Calculated properties

A C atom (in a molecule with no bond to the surface; bonded to 2 H and 2 C; one of 2 alike) of intact adsorbed 3-hexyne on hydroxylated α-cristobalite SiO2(101) (single silanols, 4.9 OH/nm²) (coverage 0.61 per nm²) was studied in PBEsol ΔSCF on r²SCAN+rVV10 geometries (remark: its lab check passed, but had no case like this), where its core-level C 1s binding energy (from the vacuum level of the adsorbate-free surface, calibrated to one measured line) equals 290.93 eV.